Simulation summary

We ran r2SCAN+D3(BJ)-ATM on a neutral Zn interstitial in Sr4Zn3Ge (Pmm2) (32-atom cell, from the pure elements) and found that its formation energy E_f is 0.54 eV.
We ran HSE06 hybrid DFT on the neutral titanium vacancy (VTi) in ordered TiW₀.₅Mo₀.₅Te₄ (P-6m2) (48-atom host supercell, chemical potentials taken from the elemental phases) (remark: doubtful: it includes the strain energy of another functional's geometry) and found that its formation energy E_f is 3.18 eV.